First-principles data

At the PBEsol level, rhombohedral Au₂SnGeBr₆ (space group R-3) shows a hole effective mass mh* harmonically averaged over directions of 0.232 m0.
At the r2SCAN level, NaCa2InCl6 (space group R3) shows a hole effective mass mh* harmonically averaged over directions of 3.158 m0.